According to r²SCAN+rVV10, BaCdBi2 (I4/mmm) has a lowest plasma energy E_p over electric-field directions of 0.52 eV and a principal plasma energy ratio ħω_p,mid/ħω_p,max of 1.
According to DFT-PBEsol, NbPSe (Immm) (wavelength: 555, thickness: 200) has a lowest plasma energy E_p over electric-field directions of 2.83 eV, a principal plasma energy ratio ħω_p,mid/ħω_p,max of 0.97, a reflectance at 555 nm of 50 %, a plasmonic quality factor −ε_1/ε_2 at 555 nm of 0.00, a lightness index L* of 75.8 and a CIELAB red–green component of -1.
According to DFT-r2SCAN, tetragonal WSi₂ (I4/mmm, No. 139) has a lowest plasma energy E_p over electric-field directions of 2.62 eV, a principal plasma energy ratio ħω_p,mid/ħω_p,max of 0.89, a total solar absorptance of a smooth, flat surface of 57 %, a light transmittance τ_v of a layer of thickness 10 nm under daylight illumination of 26 %, a plasmonic quality factor −ε_1/ε_2 at 350 nm of 0.00 and a reflectance at 350 nm of 51 %.
According to DFT-r2SCAN, La3Bi3O11 (Pn-3) has a lowest plasma energy E_p over electric-field directions of 0.77 eV, a principal plasma energy ratio ħω_p,mid/ħω_p,max of 1, a total solar absorptance of a smooth, flat surface of 83 %, a light transmittance τ_v of a layer of thickness 10 nm under daylight illumination of 88 %, a plasmonic quality factor −ε_1/ε_2 at 633 nm of 0.00 and a reflectance at 633 nm of 15 %.
According to DFT-r2SCAN, perovskite SrIrO3 (Pnma) has a lowest plasma energy E_p over electric-field directions of 2.11 eV, a principal plasma energy ratio ħω_p,mid/ħω_p,max of 0.98, a total solar absorptance of a smooth, flat surface of 66 %, a light transmittance τ_v of a layer of thickness 200 nm under daylight illumination of 0.00 %, a plasmonic quality factor −ε_1/ε_2 at 555 nm of 0.00 and a reflectance at 555 nm of 34 %.
At the DFT-r2SCAN level, Sc4TiN5 (I4/m) shows a lowest plasma energy E_p over electric-field directions of 3.91 eV, a principal plasma energy ratio ħω_p,mid/ħω_p,max of 0.92, a total solar absorptance of a smooth, flat surface of 61 %, a light transmittance τ_v of a layer of thickness 200 nm under daylight illumination of 11 %, a plasmonic quality factor −ε_1/ε_2 at 555 nm of 0.00 and a reflectance at 555 nm of 24 %.
According to DFT-r2SCAN, Sc₂S (Pnma, No. 62) (wavelength: 633, thickness: 10) has a lowest plasma energy E_p over electric-field directions of 0.90 eV, a principal plasma energy ratio ħω_p,mid/ħω_p,max of 0.41, a reflectance at 633 nm of 47 %, a plasmonic quality factor −ε_1/ε_2 at 633 nm of 0.00, a lightness index L* of 73 and a CIELAB red–green component of -2.
According to DFT-r2SCAN, Zr₄CuS₈ (F-43m, No. 216) has a lowest plasma energy E_p over electric-field directions of 2.38 eV, a principal plasma energy ratio ħω_p,mid/ħω_p,max of 1, a total solar absorptance of a smooth, flat surface of 70 %, a light transmittance τ_v of a layer of thickness 10 nm under daylight illumination of 40 %, a plasmonic quality factor −ε_1/ε_2 at 633 nm of 0.00 and a reflectance at 633 nm of 38 %.
According to r²SCAN+rVV10, Sr₄TlO₅ (I4/m, No. 87) has a lowest plasma energy E_p over electric-field directions of 0.41 eV, a principal plasma energy ratio ħω_p,mid/ħω_p,max of 0.13, a total solar absorptance of a smooth, flat surface of 77 %, a light transmittance τ_v of a layer of thickness 10 nm under daylight illumination of 67 %, a plasmonic quality factor −ε_1/ε_2 at 633 nm of 0.00 and a reflectance at 633 nm of 21 %.
At the DFT-PBEsol level, Ag3O (P-31m) (wavelength: 633, thickness: 10) shows a lowest plasma energy E_p over electric-field directions of 2.22 eV, a principal plasma energy ratio ħω_p,mid/ħω_p,max of 0.77, a reflectance at 633 nm of 42 %, a plasmonic quality factor −ε_1/ε_2 at 633 nm of 0.00, a lightness index L* of 73 and a CIELAB red–green component of -5.
At the DFT-r2SCAN level, TiOF (Pmmn, No. 59) shows a lowest plasma energy E_p over electric-field directions of 0.54 eV, a principal plasma energy ratio ħω_p,mid/ħω_p,max of 0.40, a total solar absorptance of a smooth, flat surface of 50 %, a light transmittance τ_v of a layer of thickness 10 nm under daylight illumination of 71 %, a plasmonic quality factor −ε_1/ε_2 at 633 nm of 0.38 and a reflectance at 633 nm of 57 %.
At the r²SCAN+rVV10 level, Y₅S₆ (C2/m, No. 12) shows a lowest plasma energy E_p over electric-field directions of 3.99 eV, a principal plasma energy ratio ħω_p,mid/ħω_p,max of 0.88, a total solar absorptance of a smooth, flat surface of 47 %, a light transmittance τ_v of a layer of thickness 10 nm under daylight illumination of 89 %, a plasmonic quality factor −ε_1/ε_2 at 633 nm of 1.23 and a reflectance at 633 nm of 53 %.
According to DFT-r2SCAN, Au₂SmSi₂ (I4/mmm, No. 139) (wavelength: 450, thickness: 10) has a lowest plasma energy E_p over electric-field directions of 5.13 eV, a principal plasma energy ratio ħω_p,mid/ħω_p,max of 0.99, a reflectance at 450 nm of 50 %, a plasmonic quality factor −ε_1/ε_2 at 450 nm of 0.00, a lightness index L* of 76 and a CIELAB red–green component of 0.00.
According to DFT-r2SCAN, La2N (R-3m) (wavelength: 633, thickness: 10) has a lowest plasma energy E_p over electric-field directions of 2.32 eV, a principal plasma energy ratio ħω_p,mid/ħω_p,max of 1, a reflectance at 633 nm of 59 %, a plasmonic quality factor −ε_1/ε_2 at 633 nm of 0.33, a lightness index L* of 81 and a CIELAB red–green component of -8.
According to DFT-r2SCAN, HfSBr (R3m) (wavelength: 633, thickness: 10) has a lowest plasma energy E_p over electric-field directions of 0.98 eV, a principal plasma energy ratio ħω_p,mid/ħω_p,max of 1, a width of the transparency window above the lowest plasmon of 1.16 eV, a reflectance at 633 nm of 20 %, a plasmonic quality factor −ε_1/ε_2 at 633 nm of 0.00 and a lightness index L* of 56.
According to DFT-r2SCAN, Sc6Ni2Cd (Immm) (wavelength: 210, thickness: 10) has a lowest plasma energy E_p over electric-field directions of 1.26 eV, a principal plasma energy ratio ħω_p,mid/ħω_p,max of 1, a reflectance at 210 nm of 36 %, a plasmonic quality factor −ε_1/ε_2 at 210 nm of 0.203, a lightness index L* of 76 and a CIELAB red–green component of 3.
At the DFT-r2SCAN level, V5Ge (P42/mmc) (wavelength: 633, thickness: 10) shows a lowest plasma energy E_p over electric-field directions of 1.88 eV, a principal plasma energy ratio ħω_p,mid/ħω_p,max of 1, a reflectance at 633 nm of 60 %, a plasmonic quality factor −ε_1/ε_2 at 633 nm of 0.08, a lightness index L* of 81 and a CIELAB red–green component of 1.
According to DFT-PBEsol, NbLaSi₃ (P6₃/mmc, No. 194) (wavelength: 633, thickness: 10) has a lowest plasma energy E_p over electric-field directions of 2.85 eV, a principal plasma energy ratio ħω_p,mid/ħω_p,max of 0.83, a reflectance at 633 nm of 50 %, a plasmonic quality factor −ε_1/ε_2 at 633 nm of 0.00, a lightness index L* of 77 and a CIELAB red–green component of 0.00.
According to DFT-PBEsol, Cr₂C (P-31m, No. 162) (wavelength: 633, thickness: 10) has a lowest plasma energy E_p over electric-field directions of 3.92 eV, a principal plasma energy ratio ħω_p,mid/ħω_p,max of 0.96, a reflectance at 633 nm of 60 %, a plasmonic quality factor −ε_1/ε_2 at 633 nm of 0.08, a lightness index L* of 81 and a CIELAB red–green component of 0.00.
At the DFT-r2SCAN level, Pb₃Sb₈ (R-3m, No. 166) (wavelength: 633, thickness: 10) shows a lowest plasma energy E_p over electric-field directions of 1.81 eV, a principal plasma energy ratio ħω_p,mid/ħω_p,max of 1, a reflectance at 633 nm of 83 %, a plasmonic quality factor −ε_1/ε_2 at 633 nm of 1.09, a lightness index L* of 93 and a CIELAB red–green component of 0.00.
At the DFT-r2SCAN level, BaScO3 (Pm-3m) shows a lowest plasma energy E_p over electric-field directions of 2.52 eV, a principal plasma energy ratio ħω_p,mid/ħω_p,max of 1, a total solar absorptance of a smooth, flat surface of 69 %, a light transmittance τ_v of a layer of thickness 10 nm under daylight illumination of 92 %, a plasmonic quality factor −ε_1/ε_2 at 633 nm of 0.00 and a reflectance at 633 nm of 11 %.
According to DFT-r2SCAN, NbZrSrBaO₆ (F-43m, No. 216) has a lowest plasma energy E_p over electric-field directions of 3.48 eV, a principal plasma energy ratio ħω_p,mid/ħω_p,max of 1, a total solar absorptance of a smooth, flat surface of 59 %, a light transmittance τ_v of a layer of thickness 10 nm under daylight illumination of 94 %, a plasmonic quality factor −ε_1/ε_2 at 633 nm of 0.00 and a reflectance at 633 nm of 1 %.
At the DFT-r2SCAN level, Ta₂La₃N₆ (I4/mmm, No. 139) shows a lowest plasma energy E_p over electric-field directions of 0.39 eV, a principal plasma energy ratio ħω_p,mid/ħω_p,max of 1, a total solar absorptance of a smooth, flat surface of 69 %, a light transmittance τ_v of a layer of thickness 10 nm under daylight illumination of 66 %, a plasmonic quality factor −ε_1/ε_2 at 633 nm of 0.00 and a reflectance at 633 nm of 23 %.
At the DFT-PBEsol level, Sc₅SiSe₄ (I4/m, No. 87) (wavelength: 633, thickness: 10) shows a lowest plasma energy E_p over electric-field directions of 4.04 eV, a principal plasma energy ratio ħω_p,mid/ħω_p,max of 0.83, a reflectance at 633 nm of 37 %, a plasmonic quality factor −ε_1/ε_2 at 633 nm of 0.00, a lightness index L* of 68 and a CIELAB red–green component of -2.